Within rev-vdW-DF2, the band of the rock of CH3 bonded to N (mixed with the rock of CH3 bonded to C; the lower in wavenumber of 2 such; 4 modes per cell) at the reacting site after the step O-H* + Hf(NEtMe)4 → O-Hf(NEtMe)3* + HNEtMe on Si(100)-(2×1), with one OH and one H on each dimer, and every OH on the same side of the row (1.2 nm² cell) (remark: not checked against measurements; the product may have lower forms) is found to have an absolute IR intensity A per cell (E-field perpendicular to the surface) of 1.2 km/mol. The band of the antisymmetric N-H stretch of NH2 bonded to Si (4 modes per cell) at the reacting site after the step N-H* + HfCl4 → N-HfCl3* + HCl on NH₂-terminated α-cristobalite SiO₂(101) (4.9 NH₂/nm²) (A_cell = 1.6 nm²) was studied in r²SCAN+rVV10 (remark: not checked against measurements; one of several forms of this termination; the product may have lower forms), where its absolute IR intensity A per cell (E-field perpendicular to the surface) equals 14 km/mol.